Calculated properties

According to RPBE, Si2H6/Ni(111), clean surface (coverage 1.20 per nm², reacted: split into Si2H5 (on Ni) and H (on Ni), 1 Si-H bond opened) (remark: the same calculation in r2SCAN+rVV10 missed its lab check; other products may be lower) has an energy of reactive adsorption from the gas phase, negative for exothermic adsorption of -2.46 eV.